First-principles data

Compound; Space group; Method; Volume [A^3/atom]
Y2Hf2O5Se2; I4/mmm, #139; r²SCAN; 17.2